Simulation summary

At the r2SCAN with the RPA's correction level, Ag1 Pd2 (space group I4/mmm, tetragonal) shows an average E_f of a set of vacancies after RPA correction of 1.55 eV.
At the r2SCAN with the RPA's correction level, TaNb2Si2 (space group P4/mbm) shows an average E_f of a set of vacancies after RPA correction of 1.51 eV.
According to r2SCAN with the RPA's correction, NiPdSi2 (space group Pmc21) has an average E_f of a set of vacancies after RPA correction of 1.19 eV.
At the r2SCAN with the RPA's correction level, B2 ScRh (space group Pm-3m) shows an average E_f of a set of vacancies after RPA correction of 2.11 eV.
At the r2SCAN with the RPA's correction level, YNi4Al (space group Cmmm) shows an average E_f of a set of vacancies after RPA correction of 1.59 eV.
At the r2SCAN with the RPA's correction level, ordered W0.5Mo0.5 (space group Cmmm, orthorhombic) shows an average E_f of a set of vacancies after RPA correction of 3.73 eV.
At the r2SCAN with the RPA's correction level, Co1 Fe1 Ni2 (space group P4/mmm, tetragonal) shows an average E_f of a set of vacancies after RPA correction of 1.97 eV.
At the r2SCAN with the RPA's correction level, Al1 Si1 Ti1 (space group Cmcm, orthorhombic) shows an average E_f of a set of vacancies after RPA correction of 1.56 eV.